Calculated properties

Calculations on TiZr6HfN8 (P2/m, #10) (-1.5% [010] uniaxial strain) with r2SCAN yield a density of states within about 0.4 eV of the Fermi level of 0.323 states/eV per atom, an energy relative to the unstrained cell of 3.227 meV/atom and a uniaxial stress, positive in tension of -5.853 GPa.